First-principles data

formula & symmetry & system & theory & remark & result \\
\hline
WTaO4 & I-4m2, #119 & at 12 GPa & PBE & - & density of states within about 0.2 eV of the Fermi energy 0.208 states/eV per atom \\
NbMoN2Br2 & P-6m2 & - & PBE & - & density of states within about 0.2 eV of the Fermi energy 0.882 states/eV per atom \\
Ti2WMoSi4 & Pm, #6 & - & SCAN & - & density of states within about 0.2 eV of the Fermi energy 0.464 states/eV per atom \\
PtPd2Ni3Si3 & Pm, #6 & -1% biaxial strain in the (001) plane & PBE & - & density of states within about 0.2 eV of the Fermi energy 0.230 states/eV per atom; strain energy per atom 1.722 meV atom⁻¹; mean in-plane stress σ_∥ (positive = tensile) -1.948 GPa \\
PtSSe & P-6m2 & on the lattice of MoSSe & WC & - & density of states within about 0.2 eV of the Fermi energy 0.729 states/eV per atom \\
ordered Si0.5Ge0.5 & I-4m2, #119 & - & r2SCAN & - & density of states within about 0.2 eV of the Fermi energy 0.339 states/eV per atom; average Fermi velocity 13.59 10⁵ m/s \\
LuRu3Si2 & P6/mmm, #191 & - & SCAN & doubtful & density of states within about 0.2 eV of the Fermi energy 0.756 states/eV per atom \\
CoAgCu2Al6 & P3m1, #156 & +6.75% shear strain between [1-100] and [11-20] & WC & - & density of states within about 0.2 eV of the Fermi energy 0.213 states/eV per atom \\